Calculated properties

Formula & Space group & System & Method & Remark & Vacuum work function [eV] & experiment \\
\hline
LiFeAs (lithium iron arsenide) & P4/nmm, #129 & (100) facet, 3.8 Å film & r²SCAN & - & 4.43 & - \\
ordered Hf$_{0.5}$Zr$_{0.5}$N(11$\bar{2}$0) slab & P$\bar{6}$m2, #187 & 9.4 Å film & r²SCAN & - & 3.89 & - \\
PbSi$_3$C$_3$Sn & - & P substitutional on C (P$_{C}$) (site 1 of 3) in a sheet, 8.33% P & GGA-PBE & doubtful: the k-mesh, or the interpolation on it, may be too coarse & 4.26 & - \\
Si$_2$CGe(11$\bar{2}$0) slab & R3m, #160 & 5.3 Å film & PBE+D3 & - & 4.98 & - \\
Ru$_2$PtNi(110) slab & P4mm, #99 & 5.7 Å film & GGA-PBEsol & - & 5.14 & - \\
CrNb$_2$CN$_2$(010) slab & Imm2, #44 & 4.3 Å film & DFT-LDA & - & 3.67 & - \\
TaB & Cmcm & (001) surface, 6.3 Å film & WC & - & 3.73 & TaB (Cmcm): work function 2.9 eV \\
monoclinic cupric fluoride(010) slab & - & 9.3 Å film & GGA-PBEsol & - & 7.26 & - \\
NiIBr & R3m, #160 & nanosheet, 4 layers & rev-vdW-DF2 & doubtful & 5.02 & - \\
TiSnS$_2$Se$_2$ & - & nanosheet & GGA-PBEsol & doubtful & 5.89 & - \\
arsenopyrite-type RuSbS(001) slab & - & 11.5 Å film & DFT-LDA & - & 4.89 & - \\
NbMo$_2$(0001) slab & P$\bar{3}$m1, #164 & 14.0 Å film & GGA-PBE & - & 3.90 & - \\
Cu$_2$NiSn(001) slab & Cmcm, #63 & 6.5 Å film & GGA-PBE & - & 4.54 & - \\
ordered Ta$_{0.5}$Nb$_{0.5}$Fe$_2$Al(11$\bar{2}$0) slab & R$\bar{3}$m, #166 & 10.4 Å film & GGA-PBEsol & doubtful & 4.61 & - \\
rutile vanadium dioxide(100) slab & P4$_2$/mnm, #136 & 9.1 Å film & DFT-LDA & doubtful & 6.05 & VO2 (P21/c): work function 4.81 eV \\
ZrTi$_2$N$_3$(010) slab & Immm, #71 & 8.8 Å film & GGA-PBE & - & 2.60 & - \\
TiMoSi$_4$(110) slab & F222, #22 & 4.0 Å film & DFT-LDA & - & 4.52 & - \\
ordered Zr$_{0.5}$Ti$_{0.5}$Ge$_{0.5}$Si$_{1.5}$(100) slab & C2, #5 & 4.3 Å film & GGA-PBE & - & 3.83 & - \\
SrCaPt$_2$Cd(010) slab & Imm2, #44 & 5.8 Å film & GGA-PBE & - & 3.40 & - \\
PtCu$_6$(100) slab & C2/m, #12 & 8.6 Å film & r²SCAN & - & 4.58 & - \\
NbCoNiSi$_2$(100) slab & I$\bar{4}$m2, #119 & 3.6 Å film & GGA-PBE & - & 4.54 & - \\
ordered Hf$_{0.5}$Ti$_{0.5}$N(110) slab & P4/mmm, #123 & 6.6 Å film & RPBE & - & 2.27 & - \\
ordered MoSi$_{0.5}$Ge$_{0.5}$ & - & film, in (100) orientation,, about 10 Å thick & r²SCAN & - & 4.30 & - \\
MnSe2 & Pa-3 & (001) surface, 11.6 Å film & r²SCAN & not the ground state; doubtful & 4.85 & - \\